DFT results

Calculations on free-standing pentagonal PdSe2 ML with Ir on one Pd site with DFT-HSE06 (remark: such sites, shapes and spins missed their lab check) yield a nearest-neighbor distance of the Ir atom (to Se) in the -1 charge state of 2.38 Å and a Bader net charge on iridium in charge state -1 of -0.02 e.
Calculations on Ir on Pt's site beside a vacancy of Se in free-standing monolayer 1T-PtSe2 with DFT-HSE06 (remark: such sites, shapes and spins missed their lab check) yield a nearest-neighbor distance of the Ir atom (to Se) in the -1 charge state of 2.40 Å and a Bader net charge on iridium in charge state -1 of 0.20 e.